Calculated properties

Task: estimate the PET-OMAD-S (machine-learned potential) result for Pb6SSe2Te3 (#12) (+2.4% biaxial strain in the (001) plane).
Answer: energy difference ΔE with respect to the unstrained lattice 4.829 meV atom⁻¹ and ⟨σ∥⟩ (tension positive) 1.041 GPa

Task: estimate the AM05 result for cassiterite (SnO2) (+1.2% shear strain between [100] and [001]).
Answer: energy difference ΔE with respect to the unstrained lattice 0.448 meV atom⁻¹ and shear component of the stress tensor 0.943 GPa